Simulation summary

We ran r2SCAN with HSE06 band edges on amorphous ZrO₂ with a PbSn metal gate (remark: a learned potential made the glass; doubtful) and found that its φBp is 3.61 eV.
When monolayer BiOI in contact with Rh(100) is calculated with r2SCAN+rVV10, the unrelaxed W_sep is 1.03 J m-2, the interlayer spacing at the contact is 2.38 angstrom, the work function Φ of the contact is 5.21 eV and the vacuum level shift on adding the 2D layer is -0.828 eV.
We ran r2SCAN+rVV10 on cubic InSb(100) on top of hexagonal BaAgP(10-10), fit 2 and found that its ideal work of separation is 0.924 J m-2, its shortest nearest-neighbor distance across the interface is 2.67 angstrom and its interfacial dipole shift is 0.348 eV.
When I41md NbAs(101) on Cccm SrGa2Te4(010) is calculated with r2SCAN+rVV10, the shortest nearest-neighbor distance across the interface is 2.80 angstrom and the interfacial dipole shift is 1.34 eV.